DFT results

Crystal, Space group, Functional, Remark, "Energy of mixing ΔE_mix (reference states: Sr4Sb2O and Pb4Sb2O, both in space group I4mm) [meV atom⁻¹]"
Sr2Pb2Sb2O, I4mm, DFT (r2SCAN), doubtful: the cell and its end members may not have kept one structure, -41.44